Computed values

1. amorphous Al$_2$O$_3$ film on amorphous InGaZnO$_4$, added Sn atom (bonded to 5 O at 1.97 to 2.11 Å; 1.0 Å into the amorphous InGaZnO4 from the interface) at Sn on Ga's site with added H (charge +2; 0.5 Å into the amorphous InGaZnO4 from the interface) in a stack: HSE06 hybrid DFT (remark: one small model of the interface; includes a wider rearrangement of the stack; atoms move off their sites) ground-state IAO charge of Sn 1.78 e